Computed values

Crystal, Symmetry, System, Method, Electronic density of states near the Fermi level (within about 0.4 eV) [states/eV per atom]
TaW3GeSi7, "Cm, monoclinic", "neutral silicon vacancy (V_Si) (site 6 of 7), cell size N_atoms = 36", r2SCAN+SOC, 0.289
TaMoS3Te, P3m1, "Br substituting for S (site 3 of 3), 1 in 12", r2SCAN+rVV10, 0.259